W4Mo intermetallic in #87 was studied in r2SCAN, where its G equals 153 GPa and its elastic modulus (E) equals 395 GPa.